Ca2FeSbO6 (P21/c): theory against experiment

Néel temperature
- lab: 31 K
- calculated, r2SCAN+U: 19 K